DFT results

According to r²SCAN+rVV10, the reaction [C6H5S]* + HfCl4 → Cl* + [C6H5S]HfCl3 at a full inhibitor layer of benzenethiol (bound by PhSH + NH2* → C6H5S* + NH3; 3.4 per nm²), less one molecule per cell, on amorphous Si3N4 with 4.3×10¹⁴ cm⁻² NH2 and 4.3×10¹⁴ cm⁻² NH (simulation cell cross-section 1.16 nm²) (remark: not checked against measurements; an unconfirmed saddle; its edge-sharing tetrahedra may be unusually reactive; one patch of a glass that a learned potential made; the slab has a lower form) has a transition-state energy (relative to the separated reactants) of 0.52 eV and an activation barrier (from the adsorbed state) of 1.88 eV.

According to B3LYP-D4/C-PCM, the first intermediate in the aqueous cleavage of the Ge-Ge bond of Ge(GeH3)(OH)2-GeH3 (a cluster model of germanium) by HF with acetic acid (3 further explicit waters, etchant at 1 mol/L, its parts already together, associative path; at this point: adduct) has a Ge-Ge distance (bond to the leaving group) of 2.443 Å, a Ge-F distance (new bond) of 1.946 Å and an angle between the new bond and the bond to the leaving group of 93 degrees.

According to harmonic transition-state theory on optB88-vdW//rev-vdW-DF2, the reaction SiBr3CH3* → SiBr3* + CH3* on Si-terminated C49-TiSi2(021) (axes a < c < b) (remark: the same calculation in rev-vdW-DF2 missed its lab check on barriers) has a log10 of the forward rate constant in s⁻¹ (200 °C) of -4.4, a log10 of the forward rate constant in s⁻¹ (300 °C) of -1.3, a log10 of the forward rate constant in s⁻¹ (400 °C) of 0.9, a log10 of the backward rate constant in s⁻¹ (300 °C, per site at unit coverages) of -7.5 and a log10 of the reaction probability per collision from the gas (300 °C) of -13.7.

At the r²SCAN+rVV10//rev-vdW-DF2 level, hydrogen atom transfer from adsorbed cyclo[CH2CH2CHCHCH] to the Al/Ni-terminated NiAl(110) surface to leave adsorbed cyclopentadiene (remark: the same calculation in rev-vdW-DF2 missed its lab check) shows an activation barrier from the adsorbed reactant of 0.68 eV.